Calculated properties

double perovskite WMgGdNaO6
functional: r²SCAN
energy of formation: -2.89 eV/atom

Al2CoY in Cmcm
functional: r²SCAN
superconducting temperature at other mu star (0.10): 1.4 K
superconducting temperature at other mu star (0.16): 0.28 K

Na2ZnPt2O6 in C2/m
functional: r²SCAN
mean phonon frequency (Na): 195 cm-1
mean phonon frequency (Zn): 180 cm-1
mean phonon frequency (Pt): 200 cm-1
mean phonon frequency (O): 473 cm-1

AgRb2PS4 in P-1, at 300 K
functional: r2SCAN+rVV10
frequency below which heat is carried in 100 nm grains (50%): 25 cm-1
frequency below which heat is carried in 100 nm grains (90%): 124 cm-1

Fe3Ba2O8 in P-1, at 600 K
functional: r2SCAN+U
lattice thermal conductivity (a): 2.0 W/(m K)
lattice thermal conductivity (b): 2.1 W/(m K)
lattice thermal conductivity (c): 1.5 W/(m K)

UBa2K3S6 in C2/m, at 600 K
functional: r2SCAN+rVV10
cubic forces at classical thermal displacements percent of harmonic: 29
four phonon percent of heat carrying phonons scattering: 26
tunnelling percent of conductivity: 20

BTe in R-3m
functional: r2SCAN with spin–orbit coupling
undoped conductivity over relaxation time (a, 900 K): 0.0016 ×10¹⁸ per Ω m s
undoped conductivity over relaxation time (c, 900 K): 0.00090 ×10¹⁸ per Ω m s

γ-silicon nitride in Fd-3m, at 600 K
functional: r²SCAN
cubic forces at classical thermal displacements percent of harmonic: 13
four phonon percent of heat carrying phonons scattering: 4
tunnelling percent of conductivity: 3

beta-B2O3 in Cmc21
functional: r²SCAN
remark: signs depend on the cell's orientation
Pockels coefficient (r13): 0.42 pm/V
Pockels coefficient (r33): -0.39 pm/V
Pockels coefficient (r51): 0.35 pm/V
Pockels coefficient (r23): 0.19 pm/V
Pockels coefficient (r42): 0.18 pm/V

DyPS4 in I41/acd
functional: r²SCAN
rms displacement along one axis at 298 K (Dy): 0.098 Å
rms displacement along one axis at 298 K (P): 0.091 Å
rms displacement along one axis at 298 K (S): 0.110 Å

BiMg2O6P in Pnma
functional: r²SCAN
vibrational free energy (50 K): 80 meV/atom
vibrational free energy (100 K): 78 meV/atom
vibrational free energy (200 K): 70 meV/atom
vibrational free energy (298 K): 54 meV/atom
vibrational free energy (600 K): -26 meV/atom
vibrational free energy (1000 K): -185 meV/atom

Rb2P2S6 in Immm, electrons as charge carriers
functional: r2SCAN with spin–orbit coupling
Seebeck coefficient at 300 K (doping 1e+18 per cm³): -585 μV/K
Seebeck coefficient at 300 K (doping 1e+19 per cm³): -388 μV/K
Seebeck coefficient at 300 K (doping 1e+20 per cm³): -201 μV/K
Seebeck coefficient at 300 K (doping 1e+21 per cm³): -52 μV/K